Compound	Symmetry	System	Theory	Remark	Result
amorphous form of InGaZnO$_{4}$	-	O atom (bonded to 1 Ga and 3 Zn; to 1 Ga and 2 Zn without the defect; 3.44 Å from the defect) at interstitial H (charge -1; as a hydroxyl; nearest metals Zn at 2.4 Å, Zn at 2.5 Å, Zn at 2.6 Å, In at 2.6 Å and Ga at 2.8 Å)	HSE06 on r²SCAN geometries	such values missed their lab check; a learned potential made the glass; it may ionize in a larger cell; metals trap two of the electrons, and in HSE06 such forms are almost never as stable as charge +1	quadrupole coupling C_Q of ¹⁷O -3.93 MHz
interstitial F at the coincidence interface of B20 CoSi(001) with Ti-terminated TiN(111)	-	one solute atom per 1.15 nm², matched at 6:15 surface cells, rotated by 0°, TiN strained by 1.5% and -2.4%	RPBE	the same calculation in r2SCAN missed its lab check; an idealized interface, with no sites tried inside the TiN; the interface was relaxed in a higher electronic state; the conductor would break within itself first	Rice-Wang change in the work of separation per solute atom (negative if embrittling) (solute on the CoSi fracture surface) -1.91 eV
β-Si$_{3}$N$_{4}$(0001) slab capped with 6.0 NH$_{2}$/nm² and 6.0 NH/nm²	-	etch step (*N)2(*NH)SiF + HF(g) → (*N)2SiF2···*NH2 (HF adding across the Si-N back bond (to *NH); biaxially strained by +2%), 1.56 nm² surface cell	rev-vdW-DF2//r²SCAN+rVV10	r2SCAN+rVV10 missed its lab check on barriers	activation barrier (from the adsorbed state) 1.00 eV; transition-state energy (relative to the separated reactants) 0.53 eV; reverse barrier 0.37 eV
monoclinic HfO2	P21/c	F on O's site next to a vacancy of O, charge -2, spin 1/2, on the O site with 4 Hf at a mean 2.20 Å and the O site with 3 Hf at a mean 2.08 Å, about C1 symmetry, nucleus: Hf with 6 O at 2.13 to 2.32 Å, 3.17 Å from the atom with the most spin	HSE06	hardly checked against measurements for such a metal; the orbital term is left out, and may be large; the isotropic part lacks core polarization	principal ¹⁷⁷Hf hyperfine value (smallest in size) 78.7 MHz; principal ¹⁷⁷Hf hyperfine value (middle in size) 81.8 MHz; principal ¹⁷⁷Hf hyperfine value (largest in size) 103 MHz
dissociation of adsorbed C$_{2}$H$_{2}$ into adsorbed CHC and an adsorbed H atom on Al-terminated γ-TiAl(110)	-	-	rev-vdW-DF2	not checked against measurements	reaction energy (each species adsorbed separately) -0.34 eV
polar orthorhombic (Pca21) HfO2 with Al on 3.12% of the cation sites and Ta on 3.12% of the cation sites	-	stress-free, one quasi-random Hf30AlTaO64 cell	LDA	not checked against measurements	Hill bulk modulus 231 GPa; Hill shear modulus 117 GPa
the gas-phase dissociative electron attachment e⁻ + Ge(OH)(dmap) → Ge(dmap)⁻ (rearranged) + OH	-	dmap: 1-dimethylamino-2-propoxo	PBE0-D3(BJ)//ωB97X-D3(BJ)	not checked against measurements	thermochemical threshold energy at 0 K 4.14 eV
amorphous TiO$_{2}$ with 4.1×10¹⁴ OH/cm²	-	reaction Hacac → acac* + H* (by O-H scission; Hacac = acetylacetone (enol)), 1.46 nm² supercell	r²SCAN+rVV10	not checked against measurements; one patch of a glass that a learned potential made	reaction energy (from the separated reactants to the adsorbed products) -1.39 eV